Simulation summary

At the MACE-MPA-0 (machine-learned potential) level, NaCuSe (space group Cmme) (-2% biaxial strain in the (001) plane) (remark: doubtful: it relaxed to a cell whose proportions differ from the given one's by over 8%) shows an E$_{strained}$ − E$_{unstrained}$ of 0.912 meV atom⁻¹ and an average in-plane stress (σ$_{xx}$ + σ$_{yy}$)/2 (tensile > 0) of -0.292 GPa.

At the PET-OMat-S (machine-learned potential) level, Tl2WBr6 (space group Fm-3m) (-1% biaxial strain parallel to (111)) shows an E$_{strained}$ − E$_{unstrained}$ of -0.764 meV atom⁻¹ and an average in-plane stress (σ$_{xx}$ + σ$_{yy}$)/2 (tensile > 0) of -0.326 GPa.

At the PET-OMat-S (machine-learned potential) level, IrNi$_4$CuAl$_4$ (space group Cm) (ε$_{biax}$ = +3% in the (100) plane) shows an E$_{strained}$ − E$_{unstrained}$ of 14.40 meV atom⁻¹ and an average in-plane stress (σ$_{xx}$ + σ$_{yy}$)/2 (tensile > 0) of 5.953 GPa.

According to r2SCAN+D3(BJ), SrSb$_4$O$_6$Br$_2$ (space group I4/mmm) (ε$_{biax}$ = -0.75% in the (001) plane) has an E$_{strained}$ − E$_{unstrained}$ of 1.243 meV atom⁻¹ and an average in-plane stress (σ$_{xx}$ + σ$_{yy}$)/2 (tensile > 0) of -1.504 GPa.

At the MACE-MPA-0+D3(BJ) (machine-learned potential) level, CdBi2S4 (space group R-3m) (-0.75% uniaxial strain along [1-100]) shows an E$_{strained}$ − E$_{unstrained}$ of 0.283 meV atom⁻¹ and a stress along the uniaxial loading direction (positive for tension) of -0.499 GPa.

At the PET-OMAD-S (machine-learned potential) level, ordered Sr$_{0.25}$Ca$_{0.75}$Cu (space group P3m1) (uniaxial strain ∥ [1$\bar{1}$00]: +1%) shows an E$_{strained}$ − E$_{unstrained}$ of 0.406 meV atom⁻¹ and a stress along the uniaxial loading direction (positive for tension) of 0.482 GPa.

According to revM06, rock-salt SnSe (ε$_{biax}$ = +0.75% in the (111) plane) has an E$_{strained}$ − E$_{unstrained}$ of -0.119 meV atom⁻¹ and an average in-plane stress (σ$_{xx}$ + σ$_{yy}$)/2 (tensile > 0) of 0.479 GPa.

At the Stillinger-Weber (force field) level, Cd2HgZnS4 (space group Pm) (+1.5% biaxial strain in the (001) plane) shows an E$_{strained}$ − E$_{unstrained}$ of 4.004 meV atom⁻¹ and an average in-plane stress (σ$_{xx}$ + σ$_{yy}$)/2 (tensile > 0) of 1.793 GPa.

According to DFT (r2SCAN), Ba$_2$BiTaO$_6$ (space group C2/m) (uniaxial strain ∥ [010]: -3%) has an E$_{strained}$ − E$_{unstrained}$ of 7.616 meV atom⁻¹ and a stress along the uniaxial loading direction (positive for tension) of -4.986 GPa.

At the SevenNet-l3i5+D3(BJ) (machine-learned potential) level, ordered RbMg$_{0.5}$Cd$_{0.5}$F$_3$ (space group Fm$\bar{3}$m) (ε$_{biax}$ = +2% in the (001) plane) shows an E$_{strained}$ − E$_{unstrained}$ of 4.858 meV atom⁻¹ and an average in-plane stress (σ$_{xx}$ + σ$_{yy}$)/2 (tensile > 0) of 2.392 GPa.

At the DFT-PBEsol level, Ti$_2$N$_2$S (space group Cmc2$_1$) (uniaxial strain ∥ [001]: -2%) shows an E$_{strained}$ − E$_{unstrained}$ of 1.357 meV atom⁻¹ and a stress along the uniaxial loading direction (positive for tension) of -1.157 GPa.

At the PET-OMAD-S (machine-learned potential) level, BSb (space group P4$_2$/mnm) (applied [110]–[001] shear of +2.4%) shows an E$_{strained}$ − E$_{unstrained}$ of 1.899 meV atom⁻¹ and a shear component of the stress tensor of 1.359 GPa.